Calculated properties

We ran CHGNet 0.3.0 (machine-learned potential) on In2PAs (space group P-4m2) (+0.5% biaxial strain in the (001) plane) and found that its energy relative to the unstrained cell is 0.155 meV/atom and its mean in-plane stress, positive in tension is 0.166 GPa. We ran PET-OMAD-S (machine-learned potential) on CoFe (space group #187) (uniaxially strained by +1% along [0001]) and found that its energy relative to the unstrained cell is 1.492 meV/atom and its uniaxial stress, positive in tension is 4.868 GPa. We ran DFT (PBEsol) on Ga5N2As3 (space group #5) (biaxial ε∥ = -2%, (100) plane) and found that its energy relative to the unstrained cell is 7.727 meV/atom and its mean in-plane stress, positive in tension is -3.639 GPa. We ran PET-OMat-S (machine-learned potential) on Ga3AlN4 (space group #215) (under biaxial strain of +3% in the (110) plane, other dimensions fixed) and found that its energy relative to the unstrained cell is 26.23 meV/atom and its mean in-plane stress, positive in tension is 11.41 GPa. When MgZn3O4 (space group #156) (biaxial ε∥ = -3.6%, (0001) plane) is calculated with SevenNet-0 (machine-learned potential), the energy relative to the unstrained cell is 22.08 meV/atom and the mean in-plane stress, positive in tension is -8.193 GPa. We ran PBE+D3(BJ) on Be4I5Br3 (space group P1) (-0.5% biaxial strain in the (001) plane) and found that its energy relative to the unstrained cell is 0.127 meV/atom and its mean in-plane stress, positive in tension is -0.087 GPa. We ran DFT (PBE) on M'-yttrium tantalate (uniaxially strained by +1% along [010]) and found that its energy relative to the unstrained cell is 0.277 meV/atom and its uniaxial stress, positive in tension is 0.942 GPa. When Ca2AsCl (space group #156) (biaxial ε∥ = +3%, (0001) plane) is calculated with PET-MAD-S 1.6 (machine-learned potential), the energy relative to the unstrained cell is 10.77 meV/atom and the mean in-plane stress, positive in tension is 1.831 GPa. We ran DFT (PBE) on YSc6N7 (space group #12) (biaxial ε∥ = +1%, (010) plane) and found that its energy relative to the unstrained cell is 3.180 meV/atom and its mean in-plane stress, positive in tension is 4.200 GPa. We ran DFT-LDA on γ-indium monoselenide (under uniaxial strain of -3% in the [0001] direction, other dimensions fixed) and found that its energy relative to the unstrained cell is 4.480 meV/atom and its uniaxial stress, positive in tension is -1.544 GPa. We ran DFT (PBEsol) on B4 zinc oxide (under biaxial strain of +1.5% in the (0001) plane, other dimensions fixed) and found that its energy relative to the unstrained cell is 3.902 meV/atom and its mean in-plane stress, positive in tension is 4.680 GPa. When Cd2OS (space group #156) (biaxial ε∥ = +1.2%, (0001) plane) is calculated with rev-vdW-DF2, the energy relative to the unstrained cell is 1.753 meV/atom and the mean in-plane stress, positive in tension is 1.092 GPa. We ran LAK on CePd2Si2 (space group I4/mmm) (-2.4% biaxial strain in the (001) plane) (remark: doubtful: it includes the strain energy of another functional's geometry) and found that its energy relative to the unstrained cell is 45.56 meV/atom. When ScGa2AlO6 (space group #146) (biaxial ε∥ = -3%, (0001) plane) is calculated with CHGNet 0.3.0 (machine-learned potential), the energy relative to the unstrained cell is 22.59 meV/atom and the mean in-plane stress, positive in tension is -12.24 GPa. We ran MACE-MPA-0+D3(BJ) (machine-learned potential) on Mg4ZrTiO8 (space group C2/m) (+3% uniaxial strain along [001]) and found that its energy relative to the unstrained cell is 7.252 meV/atom and its uniaxial stress, positive in tension is 6.704 GPa. We ran PET-OMAD-S (machine-learned potential) on Cd4S3Se (space group #215) (uniaxially strained by +1% along [110]) and found that its energy relative to the unstrained cell is 0.347 meV/atom and its uniaxial stress, positive in tension is 0.443 GPa. When perovskite magnesium metagermanate (biaxial ε∥ = +0.5%, (001) plane) is calculated with SevenNet-l3i5 (machine-learned potential), the energy relative to the unstrained cell is 0.551 meV/atom and the mean in-plane stress, positive in tension is 1.836 GPa. We ran DFT-LDA on Cd3Se2Te (space group #156) (biaxial ε∥ = +3%, (0001) plane) and found that its energy relative to the unstrained cell is 13.32 meV/atom and its mean in-plane stress, positive in tension is 2.373 GPa. When Ge5SiN8 (space group #216) (biaxial ε∥ = +2%, (111) plane) is calculated with DFT (PBE), the energy relative to the unstrained cell is 13.25 meV/atom and the mean in-plane stress, positive in tension is 10.51 GPa. We ran MACE-MPA-0 (machine-learned potential) on Zn3PBi (space group Pmm2) (+1.6% biaxial strain in the (001) plane) and found that its energy relative to the unstrained cell is 1.353 meV/atom and its mean in-plane stress, positive in tension is 0.576 GPa. When BaAlBO3F2 (space group #190) (under uniaxial strain of +1.5% in the [0001] direction, other dimensions fixed) is calculated with r2SCAN meta-GGA, the energy relative to the unstrained cell is 0.448 meV/atom and the uniaxial stress, positive in tension is 1.438 GPa. When an atomically thin sheet of Pt4SeS7 (+0.5% equibiaxial in-plane strain) is calculated with MACE-MPA-0 (machine-learned potential), the energy relative to the unstrained cell is 0.577 meV/atom and the mean in-plane stress, positive in tension is 0.506 N/m. We ran vdW-DF-cx on MgZnO2 (space group #123) (under uniaxial strain of -2.4% in the [110] direction, other dimensions fixed) and found that its energy relative to the unstrained cell is 5.031 meV/atom and its uniaxial stress, positive in tension is -7.424 GPa. When orthorhombic perovskite rubidium niobate (biaxial ε∥ = +2%, (001) plane) is calculated with DFT (PBEsol), the energy relative to the unstrained cell is 9.887 meV/atom and the mean in-plane stress, positive in tension is 5.940 GPa. We ran PET-MAD-S 1.6 (machine-learned potential) on TiTa2Si6 (space group #21) (uniaxially strained by -3% along [010]) and found that its energy relative to the unstrained cell is 13.13 meV/atom and its uniaxial stress, positive in tension is -10.55 GPa. We ran PET-OMat-S (machine-learned potential) on Cs2CdPbBr6 (space group #225) (biaxial ε∥ = +1%, (001) plane) and found that its energy relative to the unstrained cell is 1.032 meV/atom and its mean in-plane stress, positive in tension is 0.408 GPa. When TiV4Si3 (space group #140) (biaxial ε∥ = -3%, (001) plane) is calculated with DFT (PBE), the energy relative to the unstrained cell is 31.88 meV/atom and the mean in-plane stress, positive in tension is -12.62 GPa. When TiHfCN (space group #123) (biaxial ε∥ = +0.75%, (001) plane) is calculated with MACE-MPA-0 (machine-learned potential), the energy relative to the unstrained cell is 2.523 meV/atom and the mean in-plane stress, positive in tension is 4.804 GPa. When Nb2O5 (space group Cmmm) (+1.2% uniaxial strain along [100]) is calculated with revPBE (remark: doubtful: it includes the strain energy of another functional's geometry), the energy relative to the unstrained cell is -1.399 meV/atom. When CoAg (space group P-6m2) (-3% biaxial strain in the (11-20) plane) is calculated with DFT (PBEsol) (remark: doubtful), the energy relative to the unstrained cell is 18.23 meV/atom. We ran DFT (PBEsol) on ZrSi2N4 (space group #160) (biaxial ε∥ = +1.2%, (0001) plane) and found that its energy relative to the unstrained cell is 3.585 meV/atom. We ran MACE-MPA-0 (machine-learned potential) on BaCaHfZrO6 (space group #82) (biaxial ε∥ = +1%, (100) plane) and found that its energy relative to the unstrained cell is 2.703 meV/atom and its mean in-plane stress, positive in tension is 2.995 GPa.